{"compound": "HgAuCsTe2", "space_group": "Cmme", "method": "DFT-r2SCAN", "density ρ [g/cm3]": 6.872, "average nearest-neighbor distance [Å]": 2.937, "a-axis lattice constant [Å]": 7.189, "unit cell dimension b [Å]": 14.71, "c-axis lattice parameter [Å]": 7.181, "mean Hg-site bond distance (CN = 4) [Å]": 2.895}
{"compound": "InAl3P3Sb", "space_group": "Pmm2", "method": "DFT-r2SCAN", "density ρ [g/cm3]": 3.579, "average nearest-neighbor distance [Å]": 2.450, "a-axis lattice constant [Å]": 4.065, "unit cell dimension b [Å]": 4.066, "c-axis lattice parameter [Å]": 11.52, "mean In-site bond distance (CN = 4) [Å]": 2.548}
{"compound": "Zn5Ag", "space_group": "P4/mmm", "method": "DFT-r2SCAN", "density ρ [g/cm3]": 8.183, "average nearest-neighbor distance [Å]": 2.710, "a-axis lattice constant [Å]": 2.759, "c-axis lattice parameter [Å]": 11.59, "mean Zn-site bond distance (CN = 12) [Å]": 2.740}
{"compound": "Al3Cu2AgZrSc2", "space_group": "Amm2", "method": "DFT-r2SCAN", "density ρ [g/cm3]": 5.293, "average nearest-neighbor distance [Å]": 2.625, "a-axis lattice constant [Å]": 4.102, "unit cell dimension b [Å]": 11.52, "c-axis lattice parameter [Å]": 6.600, "mean Ag-site bond distance (CN = 9) [Å]": 2.712}